GaN(10-10) surface with one terminal Ga-F bond per top-layer Ga and one terminal N-H bond per top-layer N, etch step *GaF + *N + HF(g) + HF(g) → *GaF-F + *N-H + HF(g) (HF splitting its H-F bond over GaF and N, with a second HF as the proton's relay), 0.99 nm² cell by r²SCAN+rVV10 => ZPVE correction to ΔE_coads of the two molecules in the pre-reaction state 0.16 eV, ΔE_ZPE (separated reactants → separated products) 0.11 eV
amorphous Si2N2O with 1.7 NH2, 3.4 OH and 3.4 NH per nm², etch step (*N)(*O)2SiF + HF(g) + NH3(g) → (*N)(*O)SiF2 + *OH + NH3(g) (HF breaking the Si-O back bond, with NH3 as the proton's relay), at the Si that starts bonded to F at 1.59, O at 1.62, O at 1.62 and N at 1.70 Å, whose 1.62 Å bond breaks, 1.18 nm² cell by r²SCAN+rVV10 (remark: a proton is already shared or passed in the adsorbed state; one patch of a glass that a learned potential made; one site of one small amorphous model; the surface is metastable, as it has a lower form) => ZPVE correction to ΔE_coads of the two molecules in the pre-reaction state 0.21 eV
OH-terminated α-quartz SiO2(0001) (9.7 geminal silanols/nm²), etch step (*O)2Si(OH)2 + HCl(g) + H2O(g) → (*O)2SiCl(OH) + H2O(g) + H2O(g) (HCl replacing OH, with H2O as the proton's relay), 1.44 nm² cell by r²SCAN+rVV10 (remark: a proton is already shared or passed in the adsorbed state) => zero-point-energy correction to the reactant co-adsorption energy before reaction 0.22 eV